When the reaction CH(CH3)2* → H* + C3H6(g) (β-hydride elimination; the group's β H atom goes to a surface Ge atom that is two bonds from its site) at the two atoms of one dimer (Ge-CH(CH3)2 and Ge-H) on otherwise clean Si(001)-2×1, with its top layer of Ge (calculated in a cell of 2.36 square nanometers) is calculated with r2SCAN+rVV10, the TS bond length of the new H-Ge bond is 1.61 Å, the saddle-point distance R(C···H) of the bond broken in the reaction is 1.94 Å, the Ge-C distance at the transition state (a bond that the reaction breaks, shorter of two) is 2.32 Å, the Ge-C distance at the transition state (a bond that the reaction breaks, longer of two) is 3.11 Å and the lower bound for the imaginary frequency ν‡ at the saddle point is 497 cm^-1.